First-principles data

Within B2GP-PLYP-D3(BJ)//ωB97X-D3(BJ), gaseous HC3N (name: cyanoacetylene) (remark: not checked against measurements) is found to have a VDE (anion) of 1.06 eV.